Within r²SCAN, Zn3Rh2 (I4/mmm, No. 139) is found to have a phonon-limited resistivity at 300 K along the best direction in r2SCAN of 7.63 μΩ cm, a ratio of the highest to the lowest resistivity by direction in r2SCAN of 1.32, a phonon-limited resistivity at 77 K by Ziman's formula in r2SCAN of 1.53 μΩ cm, a rise of the phonon-limited resistivity with temperature at 300 K in r2SCAN of 0.353 % per K, a Drude lifetime of the electrons at 300 K in r2SCAN of 17.7 fs and a plasma energy in r2SCAN of 5.78 eV.
Within perturbation theory (r²SCAN), Bi2TeS2 (R3m, No. 160) (temperature: 900, bands: hse06, carriers: holes, doping: 19) is found to have an electronic permittivity, as AMSET was given it of 15.0.
Within r²SCAN+rVV10, Bi2SbAsO8 (P21, No. 4) is found to have a shear modulus of 71 GPa and a Young's modulus of 179 GPa.
Hg2GeTe4 (I-42m) was studied in G0W0@r²SCAN (with r²SCAN's spin-orbit coupling added), where its computed least direct gap by G0W0 with spin-orbit coupling equals 0.97 eV and its computed excess of the least direct gap over the band gap by G0W0 with spin-orbit coupling equals 0.00 eV.
PbTiO3 (P4122) was studied in HSE06, where its computed least direct gap equals 3.16 eV, its computed band gap with spin-orbit coupling equals 3.09 eV, its density equals 8.11 g/cm³ and its energy above competing phases equals 36 meV/atom. In the lab, PbTiO3 (macedonite, tetragonal, P4mm) shows a density of 7.82 g/cm³ (natural mineral).
beryllium sulphide (P63mc, No. 186) was studied in HSE06, where its computed band gap equals 4.59 eV. Experimentally, BeS (F-43m) has a band gap of 5.5 eV.
Cu3Ga (P63/mmc) was studied in r²SCAN, where its shear modulus equals 51 GPa and its Young's modulus equals 137 GPa.
Sc4AsSe3 (R-3m, No. 166) (spin-orbit: if heavy) was studied in r²SCAN, where its resistivity at 300 K of a square wire 8 nm wide in r2SCAN, with any correction for spin-orbit coupling equals 54.5 μΩ cm.